Computed values

atomic oxygen adsorbed on the Al–Co-terminated (110) surface of CoAl, weakest-bound of 3 O_ads per cell (4.4 nm⁻²), lowest-energy site, the rest coadsorbed by rev-vdW-DF2 -> height of the oxygen atom over the uppermost atoms of the pristine surface 1.05 angstrom, closest oxygen–aluminum contact distance 1.80 angstrom, closest oxygen–cobalt contact distance 1.89 angstrom, distance from O to its nearest O neighbor in the adlayer 2.84 angstrom, QTAIM charge of O -1.43 e
transition state for diffusion of O into the Al-terminated γ-TiAl(110) surface, indices of the four-atom cell, the most weakly bound atom of an adsorbed layer of 10.2 O atoms/nm² (7 per cell), with the others left on the surface, between its most stable site on the surface and that up to 2.15 Å deep by rev-vdW-DF2 (remark: the saddle leads to a state with another adatom moved) -> height of the oxygen atom over the uppermost atoms of the pristine surface -0.84 angstrom, closest oxygen–aluminum contact distance 1.88 angstrom, closest oxygen–titanium contact distance 2.02 angstrom, distance from O to its nearest O neighbor in the adlayer 2.65 angstrom, QTAIM charge of O -1.58 e
subsurface interstitial O under the N-terminated ε-TaN(10-11) surface, 1.2 × 10¹⁴ O atoms/cm², most stable position down to a depth of 2.15 Å by rev-vdW-DF2 (remark: metastable, as a structure with a displaced host atom lies lower) -> height of the oxygen atom over the uppermost atoms of the pristine surface -1.33 angstrom, closest oxygen–tantalum contact distance 2.01 angstrom, closest oxygen–nitrogen contact distance 2.36 angstrom, QTAIM charge of O -1.20 e